Task: estimate the r2SCAN+rVV10 result for RbThTe2Br (P21/m).
Answer: E_form -1.60 eV atom⁻¹

Q: What does r²SCAN give for La12Ni5Al intermetallic (Immm)?
A: The E_form is -0.23 eV atom⁻¹.

Q: What does r2SCAN+rVV10 give for Li(N2H4)(BH4) (Cc)?
A: The E_form is -0.28 eV atom⁻¹.

Q: What does r²SCAN give for Tm3Cu4Sn4 intermetallic (Immm)?
A: The E_form is -0.53 eV atom⁻¹.

Q: What does r²SCAN give for sodium yttrium palladium oxide (NaYPd6O8) (Pm-3)?
A: The E_form is -1.27 eV atom⁻¹.

Q: What does r2SCAN+rVV10 give for C14H18ClN3O4 (P-1)?
A: The E_form is -0.31 eV atom⁻¹.

Task: estimate the r2SCAN+rVV10 result for Rb3Ca2Br2Cl5 (I4/mmm).
Answer: E_form -2.47 eV atom⁻¹

Q: What does r2SCAN+rVV10 give for rubidium thallium tin bromide (Rb2Tl2SnBr6) (C2/m)?
A: The E_form is -1.26 eV atom⁻¹.

Q: What does r2SCAN+U give for Mg2FeWO6 (P21/c)?
A: The E_form is -2.39 eV atom⁻¹.

Q: What does r²SCAN give for K2CdP2O7 (C2/c)?
A: The E_form is -2.34 eV atom⁻¹.

Task: estimate the r2SCAN+U+rVV10 result for Rb4CuSb2Cl12 (C2/m).
Answer: E_form -1.54 eV atom⁻¹

Q: What does r²SCAN give for zirconium palladium germanide (Zr2Pd9Ge) (P4/mmm)?
A: The E_form is -0.68 eV atom⁻¹.

Task: estimate the r2SCAN+rVV10 result for lanthanum bismuth telluride (La3BiTe6) (Cmc21).
Answer: E_form -1.40 eV atom⁻¹

Q: What does r²SCAN give for hafnium oxide (Hf3O) (R32)?
A: The E_form is -1.46 eV atom⁻¹.

Q: What does r²SCAN give for MgCoZn2 (I4/mmm)?
A: The E_form is -0.02 eV atom⁻¹.

Task: estimate the r2SCAN+rVV10 result for Pb2GeI6 (R-3m).
Answer: E_form -0.58 eV atom⁻¹